Computed values

ordered InP₀.₇₅As₀.₂₅ in I2₁2₁2₁, Ge dopant on an As site, 1 in 4; HSEsol; theoretical HOMO-LUMO gap: 0.000 eV; largest atomic spin magnetic moment: 0.235 μ_B
Sc₃CAs(100) in Cmcm, 7.1 Å film; r2SCAN+SOC; DOS near EF (about ±0.2 eV): 0.734 states/eV per atom
SnGeSe2 in P21/m, sheet, 1 layer; HISS; electron affinity (EA): 3.2 eV
Hf8C2N3 in C2/m; DFT (r2SCAN); min. internuclear distance: 2.200 Å
Nb₆CP₂ in C2/m, Ta dopant on a Nb site (14-fold site), 1 in 18; AM05; DOS near EF (about ±0.4 eV): 0.458 states/eV per atom
ScAu₂Al in Fm3̄m, neutral antisite Al on the Sc sublattice, 32-atom cell; DFT (r2SCAN); DOS near EF (about ±0.4 eV): 0.392 states/eV per atom
CsCdZn₃As₃ in Pmm2, neutral Cd self-interstitial, 32-atom cell, from the pure elements; r2SCAN+SOC (remark: doubtful: it includes the strain energy of another functional's geometry); formation energy: 2.5 eV
K₂AgAuS₂(010) in C2/m, 12.6 Å film; HISS (remark: doubtful: it includes the strain energy of another functional's geometry); surface energy σ: 0.2 J/m²
ordered SnS₀.₇₅Se₁.₂₅ in P3m1, I dopant on a Se site (site 2 of 5), 1 in 15; optB88-vdW; theoretical HOMO-LUMO gap: 0.000 eV
CaLa2Pd in Pnma, (001) surface, 9.6 Å film; vdW-DF3-opt1; theoretical Eg: 0.0 eV
Cd2ZnHg3S5Te in P1; DFT-LDA (remark: doubtful: it includes the strain energy of another functional's geometry); formation energy per atom: -0.4 eV/atom
RbLiZnTeS in C2221; DFT (PBEsol) (remark: doubtful: it relaxed to a cell whose proportions differ from the given one's by over 8%); hole effective mass (harmonic mean over directions): 0.661 m_0; mixing enthalpy with respect to I4̄m2 RbLiZnTe₂ and I4̄m2 RbLiZnS₂: 25.03 meV per atom